DFT results

hexagonal NbB2 (+2.4% biaxial strain in the (10-10) plane) was studied in rSCAN, where its electronic DOS in a window of about ±0.2 eV centered on the Fermi energy equals 0.364 states/eV per atom and its mean Fermi velocity ⟨v_F⟩ equals 7.977 10⁵ m/s.

Co1 Cr2 Se4 (C2/m, No. 12) was studied in PBEsol+SOC, where its electronic DOS in a window of about ±0.2 eV centered on the Fermi energy equals 0.512 states/eV per atom, its maximum atom-resolved spin moment equals 2.865 μ_B and its largest orbital moment magnitude on any atom equals 0.074 μ_B.

Fe5 Ga4 Mn1 (P4/mmm, No. 123) (+3.38% shear strain between [100] and [001]) was studied in LDA, where its electronic DOS in a window of about ±0.2 eV centered on the Fermi energy equals 1.221 states/eV per atom, its spin polarization ratio near the Fermi energy equals -17.08 % and its maximum atom-resolved spin moment equals 1.886 μ_B.

Within GGA-PBEsol, Co4 Rh3 Ti1 (Pmm2, No. 25) is found to have an electronic DOS in a window of about ±0.2 eV centered on the Fermi energy of 1.084 states/eV per atom, a spin polarization ratio near the Fermi energy of -2.23 % and a maximum atom-resolved spin moment of 1.677 μ_B.